baddeleyite-type HfO2, Rh atom occupying a Hf lattice site (RhHf), charge -2, spin 1/2, about C1 symmetry, nucleus: Hf with 7 O at 1.98 to 2.25 Å, 3.25 Å from the atom with the most spin / hybrid DFT (HSE06) / Voronoi spin population of the atom 0.000 electrons
4H-SiC (space group P63mc), Be on Si's site next to vanadium (V, which isn't a vacancy) on Si's site, 4H polytype, charge -2, spin 1/2, on the hexagonal site of Si and the quasi-cubic site of Si, about Cs symmetry, nucleus: Si with 4 C at 1.85 to 1.89 Å, 3.15 Å from the atom with the most spin, mean of 2 alike / DD-PBE0 on HSE06 geometries / Voronoi spin population of the atom 0.007 electrons
Si, Ga–Te complex (GaSi–TeSi), charge 0, spin 1/2, about C3v symmetry, nucleus: Si with 4 Si at 2.35 to 2.36 Å, 5.77 Å from the atom with the most spin, mean of 3 alike / DD-PBE0 on HSE06 geometries (remark: the cell is far too small for this state; sensitive to the k-mesh) / Voronoi spin population of the atom 0.004 electrons